DFT results

At the VASP (PBE, rigid bands) level, H|Si3|CH3 at +2% strain with 15×10¹² holes per cm² shows an electric-field-induced band gap shift of -26 meV, an applied gate bias of -1.51 V and a gate-stack CET of 1.75 nm. According to our DFT code (LDA, rigid bands), H|Ge1Si1|H at −2.5% strain with 6×10¹² holes per cm² has an electric-field-induced band gap shift of 53 meV.